formula & case & functional & remark & result \\
\hline
tBuNH2 adsorbed on fluorinated α-Al2O3(0001), with 15.3 bridging F per nm² & coverage 0.73 per nm², intact & RPBE-D3//r2SCAN+rVV10 & not checked against measurements & adsorption energy, defined as E(adsorbate/surface) − E(surface) − E(free adsorbate) -0.33 eV \\
tmeda adsorbed on Al/Ni-terminated NiAl(110) & tmeda: tetramethylethylenediamine & optB88-vdW//rev-vdW-DF2 & the same calculation in rev-vdW-DF2 missed its lab check & energy of adsorption (negative = exothermic) -1.57 eV; ΔE$_f$ (vs. CH$_4$(g), NH$_3$(g), H$_2$(g)) 4.14 eV \\
CF$_3$ bound to hydroxylated monoclinic ZrO$_2$($\bar{1}$11), areal density of bridging OH 4.5/nm² & adsorbed without dissociation, 0.75/nm² & RPBE-D3//r2SCAN+rVV10 & not checked against measurements; the gap nearly closes, so it's sensitive to the cell and method; a bond of the surface opens & adsorption energy, defined as E(adsorbate/surface) − E(surface) − E(free adsorbate) -1.02 eV \\
In(CH3)3 adsorbate on the bare Ni(111) surface & adsorbed without dissociation, 1.20/nm² & r2SCAN+rVV10 & this method missed its lab check; at best metastable, as a reacted form is lower in r2SCAN+rVV10 & adsorption energy, defined as E(adsorbate/surface) − E(surface) − E(free adsorbate) -0.58 eV \\
H$_2$O adsorbate on 4H-SiC(000$\bar{1}$) with a complete C–H termination layer & adsorbed without dissociation, 1.02/nm² & r2SCAN+rVV10 & not checked against measurements & adsorption energy, defined as E(adsorbate/surface) − E(surface) − E(free adsorbate) -0.16 eV \\
C2H6 adsorbed on Al-terminated Al3Ti(110) & - & RPBE//rev-vdW-DF2 & the same calculation in rev-vdW-DF2 missed its lab check & energy of adsorption (negative = exothermic) 0.08 eV; ΔE$_{form}$ (ref. CH$_4$(g) and H$_2$(g)) 0.91 eV \\
CF$_2$ on Cl-terminated Si(111), all top-layer Si dangling bonds capped by Cl & adsorbed without dissociation, 0.87/nm² & RPBE-D3//r2SCAN+rVV10 & not checked against measurements; at best metastable, as a reacted form is lower in r2SCAN+rVV10 & adsorption energy, defined as E(adsorbate/surface) − E(surface) − E(free adsorbate) -0.09 eV \\
atomic F adsorbed on bare Ge(111), with adatoms and rest atoms (2×2) & 0.60/nm² coverage & RPBE-D3//r2SCAN+rVV10 & the same calculation in r2SCAN+rVV10 missed its lab check; the gap nearly closes, so it's sensitive to the cell and method & adsorption energy, defined as E(adsorbate/surface) − E(surface) − E(free adsorbate) -4.17 eV; E$_{ads}$ (vs. ½ F$_2$) -3.19 eV \\
Zr(NMe2)4 adsorbed on hydroxylated anatase TiO2(001), with 4.7 terminal OH per nm² & adsorbed without dissociation, 0.78/nm² & RPBE-D3//r2SCAN+rVV10 & not checked against measurements; the real surface's reconstruction is left out; at best metastable, as a reacted form is lower in r2SCAN+rVV10 & adsorption energy, defined as E(adsorbate/surface) − E(surface) − E(free adsorbate) -1.66 eV \\
AlMe2Cl adsorbed on chlorinated monoclinic HfO2(-111), with 2.3 terminal Cl and 6.9 bridging Cl per nm² & adsorbed without dissociation, 0.76/nm² & HSE06-D3//r2SCAN+rVV10 & not checked against measurements; counts from the monomer, though the vapour can be largely dimers & adsorption energy, defined as E(adsorbate/surface) − E(surface) − E(free adsorbate) -0.94 eV \\
O$_3$ on α-quartz SiO$_2$(0001) with 9.7 geminal silanols per nm² & adsorbed without dissociation, 0.70/nm² & HSE06-D3//r2SCAN+rVV10 & the same calculation in r2SCAN+rVV10 missed its lab check & adsorption energy, defined as E(adsorbate/surface) − E(surface) − E(free adsorbate) -0.13 eV \\
CH$_2$NH on Ni-terminated delta-Ni$_2$Si(100) (axes b < a < c) & - & RPBE//rev-vdW-DF2 & the same calculation in rev-vdW-DF2 missed its lab check & energy of adsorption (negative = exothermic) -0.81 eV; ΔE$_f$ (vs. CH$_4$(g), NH$_3$(g), H$_2$(g)) 1.65 eV \\